DFT results

PBEsol ΔSCF on r2SCAN+rVV10 geometries gives a Mn atom (in CHMnO2; bonded to O, and to 3 O of the surface) of the adsorbed product of the step O-Mn(EtCp)* + HCOOH → O-Mn(O2CH)* + EtCpH (earlier: Mn(EtCp)2 binds at O-H and loses EtCp as EtCpH) on α-cristobalite SiO2(101) with 4.9 single silanols per nm² (coverage 0.61 per nm²) (remark: its lab check passed, but had no case like this; its calibration, in a metal, may not carry over; the product may have lower forms; less sure, as electrons probably drifted into a level that the hole pulls down; about the mean of a spin-split line; less sure for a transition metal in a compound) a core-level Mn 2p3/2 binding energy (from the vacuum level of the adsorbate-free surface, calibrated to one measured line) of 647.04 eV.